Simulation summary

Calculations on the (110) surface of CaPtAl4 (Cmcm) (4.0 Å film) with HISS (remark: doubtful) yield a density of states within about 0.2 eV of the Fermi level of 0.383 states/eV per atom.
With GGA-PBEsol, we obtain for the (110) surface of VMnRuZn (F-43m) (4.2 Å film) (remark: doubtful) a calculated band gap of 0.00 eV.
With HSE06, we obtain for a neutral vacancy on the Se sublattice (V_Se) (site 3 of 6) in β-KP2SbSe6 (40-atom cell, from the pure elements) a formation energy of 1.01 eV.
Calculations on the (010) surface of ZrAgAl (Cmcm) (8.0 Å film) with r²SCAN+SOC yield a density of states within about 0.2 eV of the Fermi level of 0.534 states/eV per atom.
Calculations on a neutral vacancy on the Te sublattice (V_Te) (site 2 of 6) in trigonal TiMoSeTe3 (P3m1) (36-atom cell, from the pure elements) with TM (remark: doubtful: it includes the strain energy of another functional's geometry) yield a formation energy of 0.40 eV.
With HSE06, we obtain for the (110) surface of TiRhCuSn (F-43m) (8.8 Å film) a calculated band gap of 0.00 eV.
Calculations on a neutral Ti-on-Ge antisite (next to 5 Ge, 2 Mo and 3 Ti) in TiMo2Ge6 (C222) (36-atom cell) with r²SCAN yield a density of states within about 0.4 eV of the Fermi level of 0.374 states/eV per atom.
Calculations on tetragonal La2IrRhB2N2 (P-4m2) with PET-OMAD-S (machine-learned potential) yield a lowest optical phonon at the zone centre (negative if imaginary) of 37.20 cm⁻¹.
Calculations on P incorporated on the Si sublattice (P_Si) (site 5 of 5) in trigonal Sn5Ge2Si5 (P3m1) (1 in 15) with LDA yield a substitution energy of 0.36 eV.
Calculations on the (010) orthorhombic HfAu5 surface (Cmmm) (12.0 Å film) with TASK yield a density of states within about 0.2 eV of the Fermi level of 0.413 states/eV per atom.
With r²SCAN, we obtain for C incorporated on the N sublattice (C_N) (site 5 of 7) in tetragonal Hf3Zr3TiN7 (I4mm) (7.14% C) a density of states within about 0.4 eV of the Fermi level of 0.327 states/eV per atom.
With HSE06, we obtain for P substituting for Se in Y4CuSeS2 (P2/m) (1 in 4) a substitution energy of 0.27 eV.
Calculations on a neutral vacancy on the La sublattice (V_La) in tetragonal La2Ag4ZnGa3 (P-4m2) (30-atom cell, from the pure elements) with HSE06 (remark: doubtful: it includes the strain energy of another functional's geometry) yield a formation energy of 3.93 eV.
With HSE06, we obtain for a neutral vacancy on the Si sublattice (V_Si) (8-fold site) in trigonal Hf5Si4 (P-31m) (54-atom cell, Si-rich) (remark: doubtful: it includes the strain energy of another functional's geometry) a formation energy of 0.77 eV.
With MS-PBEl, we obtain for monoclinic LiSnBr3 (P2_1/m) (remark: doubtful: it includes the strain energy of another functional's geometry) a formation energy of -1.08 eV per atom.
With HSE06, we obtain for a neutral Ba interstitial in Ba2CdSb2 (Cmc21) (30-atom cell) a calculated widest gap near the Fermi level of 0.861 eV.
Calculations on the (110) tetragonal Pb3SnSe4 surface (P4/mmm) (12.1 Å film) with MACE-MPA-0 (machine-learned potential) yield a surface energy of 0.13 J/m².
With EV93, we obtain for the (010) surface of MgTi4N5 (Immm) (8.4 Å film) a density of states within about 0.2 eV of the Fermi level of 0.312 states/eV per atom.
With vdW-DF3-opt2, we obtain for a slab cut parallel to the (10-10) plane of Sc3Pt2 (about 12 Å thick) a work function of 4.01 eV.
Calculations on K substituting for Sr in SrO2 (Cmcm) (1 in 12) with r²SCAN yield a substitution energy of 4.04 eV.
With r²SCAN, we obtain for Ni substituting for Cu in TaPtCu4 (F-43m) (25% Ni) a lattice constant a of 6.709 Å, a mean distance from the doped site to its 6 nearest neighbours of 2.372 Å and a change in volume per atom of -1.383 %.
Calculations on monoclinic Y8CoAg2 (C2/m) with WC yield a formation energy of -0.15 eV per atom.
With r²SCAN, we obtain for a neutral vacancy on the Hg sublattice (V_Hg) (next to 1 Se and 3 Te) in monoclinic Cd2Hg4Se3Te3 (Cm) (36-atom cell) a mean outward shift of the defect site's first shell of neighbours of -0.308 Å and a largest shift of a host atom of 0.336 Å.
Calculations on N substituting for Se in Cu2CdSiSe4 (I-42m) (1 in 16) with HSE06 yield a calculated widest gap near the Fermi level of 1.461 eV and a calculated gap between filled and empty levels of 0.000 eV.